Computed values

HSE06 gives GeSbI2 (space group P-3m1) a calculated smallest direct band-gap energy Eg,dir of 0.84 eV.